Computed values

Q: What does GGA-PBEsol give for monoclinic Mg3Zn2CdS3Se3 (Cm, No. 8)?
A: The electron effective mass m* is 0.17 m_e.

Q: What does r2SCAN0 give for double perovskite Sr2CrTaO6 (AFM stacking of FM (001) layers)?
A: The largest single-site spin moment (m_max) is 2.831 μB.

Task: estimate the r²SCAN result for B11 TiAu (+3% biaxial strain parallel to (110)).
Answer: (110) out-of-plane strain -2.023 %

Q: What does rev-vdW-DF2 give for rhombohedral HgMoF6 (R-3m, No. 166)?
A: The computed min. direct gap is 0.557 eV.

Q: What does PET-OMat-S (machine-learned potential) give for monoclinic NaTiSe2 (C2/c, No. 15)?
A: The ΔHf is -1.07 eV/atom.

Q: What does r²SCAN give for rhombohedral ordered HgSe0.75Te0.25 (R3m, No. 160) (+1% biaxial strain parallel to (0001))?
A: The (0001) out-of-plane strain is -0.854 %.

Q: What does GGA-PBEsol give for monoclinic ordered Si2Se2.5S0.5 (C2/m, No. 12)?
A: The ρ is 4.509 g/cm³, the mean NN distance is 2.461 Å, the unit-cell parameter a is 15.62 Å, the cell parameter along the b axis is 3.510 Å, the c-axis lattice parameter is 7.411 Å and the lattice angle β of the conventional cell is 102.3 deg.

Task: estimate the MACE-MPA-0 (machine-learned potential) result for monoclinic La2AlLuO6 (Pm, No. 6).
Answer: G_VRH 36.42 GPa, E_VRH 97.07 GPa, Poisson's ratio from the Hill-averaged bulk and shear moduli 0.333, longitudinal sound speed in the polycrystalline material 5.073 km s⁻¹, transverse sound velocity vt of the polycrystalline aggregate 2.541 km s⁻¹ and ΘD (elastic) 330.4 K

Task: estimate the r²SCAN result for orthorhombic MnFe3PtNi3 (Imm2, No. 44) (-1% biaxial strain parallel to (001)).
Answer: density of electronic states g(E) within roughly 0.2 eV on either side of the Fermi level 0.619 states/eV per atom, near-EF spin polarization -57.16 %, largest single-site spin moment (m_max) 3.664 μB, strain energy 1.691 meV atom⁻¹ and mean biaxial stress (tension positive) -2.141 GPa

Task: estimate the DFT-LDA result for LaOs2Zn2C (P4/mmm).
Answer: V/N 15.2 Å³ per atom

Task: estimate the TPSS result for NbVO5 (P4/nmm) (remark: doubtful: it includes the strain energy of another functional's geometry).
Answer: ΔHf -2.47 eV/atom

Task: estimate the HISS result for monoclinic Si2H2Cl4 (P2_1/c, No. 14) (at 6 GPa).
Answer: computed bandgap energy 5.94 eV